Simulation summary

Within HSE06 hybrid DFT, otavite (CCdO₃) (No. 167) is found to have a calculated band gap of 4.6 eV.
As measured, CuNb3O8 (P21/c) has a band gap of 1.3 eV (300 K). Within HSE06+D3, CuNb₃O₈ (No. 14) is found to have a calculated band gap of 2.0 eV.